Task: estimate the r2SCAN+rVV10 result for the reaction [C5H4N]* + Ru(PhEt)(Et-chd) → [C5H4N]Ru(PhEt)* + Et-chd (Ru(PhEt)(Et-chd) = (1-ethyl-1,4-cyclohexadiene)(ethylbenzene)ruthenium) at a full inhibitor layer of pyridine (bound by pyridine → C5H4N* + ½ H2; 4.7 per nm²), less one molecule per cell, on Cu (111), bare (1.48 nm² cell) (remark: not checked against measurements).
Answer: reaction energy between isolated reactants and isolated products 0.16 eV

Q: What does transition-state theory on HSE06-D3(BJ)//r2SCAN+rVV10 give for the reaction OMe* + MoOCl4 → MoOCl4(OMe)* (bound by one of its O in the place of that OMe) on α-cristobalite SiO2(101) with 4.9 OCH3 per nm² (1.63 nm² cell, gas at 10 Pa) (remark: r2SCAN+rVV10 missed its lab check on sticking probabilities; an unconfirmed saddle; the product can fall back, so it assumes a further step that takes 1 s; with estimated vibrations)?
A: The log10 of the net rate per site in s⁻¹ at 150 °C, ignoring competing reactions is -10.4, the log10 of the net rate per site in s⁻¹ at 250 °C, ignoring competing reactions is -10.9, the log10 of the net rate per site in s⁻¹ at 350 °C, ignoring competing reactions is -11.5 and the log10 of the net rate per site in s⁻¹ at 450 °C, ignoring competing reactions is -11.9.

Task: estimate the HSE06-D3(BJ)//r2SCAN+rVV10 result for the reaction MoOCl3* + H2 → MoHCl3(OH)* on amorphous WO3 with 4.1 OH/nm² (native-oxide model for W) after O-H* + MoOCl4 → O-MoOCl3* + HCl (1.46 nm² cell) (remark: not checked against measurements; one patch of a glass that a learned potential made; the precursor's own reaction is doubtful).
Answer: transition-state energy relative to the separated reactants 2.09 eV and final-state energy with products adsorbed, relative to reactants at infinite separation 0.41 eV

Task: estimate the optB88-vdW//r2SCAN+rVV10 result for the reaction Ru(tmm)(CO)3 → Ru(tmm)(CO)2* + CO* (Ru(tmm)(CO)3 = tricarbonyl(trimethylenemethane)ruthenium) at a full inhibitor layer of butanethiol (bound by BuSH → C4H9S* + H*; 2.5 per nm²), less one molecule per cell, on bare (100) face of TiC (1.21 nm² cell) (remark: not checked against measurements).
Answer: transition-state energy relative to the separated reactants -0.54 eV, activation energy Ea referenced to the adsorbed state 0.96 eV, inhibitor-induced shift in transition-state energy (inhibited minus uninhibited surface, each at its best site) -0.08 eV and final-state energy with products adsorbed, relative to reactants at infinite separation -0.53 eV

Q: What does transition-state theory on optB88-vdW//r2SCAN+rVV10 give for the reaction AlMe2(OiPr) → C5H12AlO* + H* (by C-H scission; AlMe2(OiPr) = isopropoxodimethylaluminium) on disordered RuO2 layer on Ru(0001), with 3.8 OH per nm² (a model of ruthenium's native oxide) (1.57 nm² cell, gas at 10 Pa) (remark: r2SCAN+rVV10 missed its lab check on sticking probabilities; a by-product's leaving isn't counted; a lower, reacted state exists; a structure isn't fully relaxed; its electronic state is in doubt; one patch of a glass that a learned potential made; other bonds change too; the adsorbed molecule has a nearly broken bond; the product can fall back, so it assumes a further step that takes 1 s; the reference surface relaxed to a lower form; with estimated vibrations)?
A: The log10 of the net rate per site in s⁻¹ at 150 °C, ignoring competing reactions is -11.1, the log10 of the net rate per site in s⁻¹ at 250 °C, ignoring competing reactions is -6.5, the log10 of the net rate per site in s⁻¹ at 350 °C, ignoring competing reactions is -4.2 and the log10 of the net rate per site in s⁻¹ at 450 °C, ignoring competing reactions is -3.5.

Task: estimate the transition-state theory on rev-vdW-DF2//r2SCAN+rVV10 result for the reaction AlMe2(OiPr) → AlMe(OiPr)* + Me* (AlMe2(OiPr) = isopropoxodimethylaluminium) at a full inhibitor layer of butanethiol (bound by BuSH → C4H9S* + ½ H2; 6.1 per nm²), less one molecule per cell, on W (110), bare (1.48 nm² cell, gas at 10 Pa) (remark: not checked against measurements; from a constrained structure, not a true saddle; the inhibitors move aside, over an unknown barrier; the product can fall back, so it assumes a further step that takes 1 s; the reference layer relaxed to a lower form; the top may be a constrained point on the way into the layer; with estimated vibrations).
Answer: log10 of the net rate per site in s⁻¹ at 150 °C, ignoring competing reactions -8.6, log10 of the net rate per site in s⁻¹ at 250 °C, ignoring competing reactions -9.9 and log10 of the net rate per site in s⁻¹ at 350 °C, ignoring competing reactions -10.9

Q: What does transition-state theory on rev-vdW-DF2//r2SCAN+rVV10 give for the reaction C4H12NOSi* + H* → C4H13NOSi at a full inhibitor layer of bis(dimethylamino)dimethylsilane (bound by SiMe2(NMe2)2 + H* → SiC4H12N* + C2H7N; 2.0 per nm²) on amorphous MoO3 with 4.1 OH/nm² (model of the native oxide on Mo) (1.46 nm² cell) (remark: r2SCAN+rVV10 missed its lab check on layers' densities and losses; one patch of a glass that a learned potential made)?
A: The Arrhenius activation energy for the forward reaction (250 °C) is 1.50 eV and the log10(kf/s⁻¹) at 250 °C is -1.2.

Task: estimate the optB88-vdW//r2SCAN+rVV10 result for the reaction Ru(tmm)(CO)3 → Ru(tmm)(CO)2* + CO (Ru(tmm)(CO)3 = tricarbonyl(trimethylenemethane)ruthenium) at a full inhibitor layer of butanethiol (bound by BuSH + NH2* → C4H9S* + NH3; 3.4 per nm²), less one molecule per cell, on Si(100)-(2×1), with one NH2 and one H on each dimer, and every NH2 on the same side of the row (1.18 nm² cell) (remark: not checked against measurements).
Answer: final-state energy with products adsorbed, relative to reactants at infinite separation 0.84 eV